Computed values

1. interstitial-type B defect near the boundary of a SiO<sub>2</sub> layer on Si<sub>3</sub>N<sub>4</sub>, 1.1 Å into the amorphous Si3N4 from interface 2, bonded to 1 N + 2 O at charge +3, bonded to 1 N + 1 O + 1 Si at charge -1: DFT-r2SCAN (remark: one site in one model; the glass itself may hold the carrier; includes a wider rearrangement of the stack; its rebonding leaves an atom further out short of a bond; the same calculation in HSE06 missed its lab check) E<sub>t</sub> − E<sub>v</sub> (+3/+1), a-Si<sub>3</sub>N<sub>4</sub> 0.55 eV